ordered Ge0.5Si0.5O2 [C222_1] by PBE → volume per atom 15.3 Å³/atom